Simulation summary

| compound | space group | system | functional | remark | result |
|---|---|---|---|---|---|
| interstitial H in amorphous Ga-Sn-Zn-O with an Ga:Sn:Zn atomic ratio of 1:2:4 | - | site average | r2SCAN + transition-state theory | a learned potential made the glass; not checked against measurements | log10 of the lowest-barrier hop's rate per second (charge +1, the proton moves to another O, at 100 °C) 4.6; log10 of the lowest-barrier hop's rate per second (charge +1, the proton moves to another O, at 250 °C) 7.0; log10 of the lowest-barrier hop's rate per second (charge +1, the proton moves to another O, at 400 °C) 8.4 |
| wurtzite AlN | P63mc | C-C pair (C(N)–C(N)), charge +4, Cs symmetry, atom: the other of the defect's two C, with 1 C and 3 Al as neighbours | DFT (r2SCAN) | - | on-site force constant (stiffest axis, with all other atoms held) 77.0 eV/Å²; on-site force constant (middle axis, with all other atoms held) 8.62 eV/Å²; on-site force constant (softest axis, with all other atoms held) 7.78 eV/Å² |
| diffusion of the pair of substitutional Ge and a vacancy on Al sites along the Σ5 (210)[001] symmetric tilt grain boundary in L12 Al3Sc | - | - | DFT (r2SCAN) | not checked against measurements | migration barrier (along [001]) 1.26 eV; migration barrier (along [1-20]) 1.26 eV; migration barrier in the easiest direction minus the bulk's 0.04 eV; migration barrier in the easiest direction minus the bulk's, plus the segregation energy -1.22 eV |
| β-Ga2O3 | C2/m | O-O pair (O(i)–O(i)), charge 0, at a 3-fold site of O, C1 but nearly Cs symmetry, local vibrational mode: the 2nd highest of 2, mainly a stretch of O-O | HSE06 at r2SCAN's lattice | its lab check passed, but had no case like this | harmonic wavenumber (80-site cell, one k-point) 1073 cm-1 |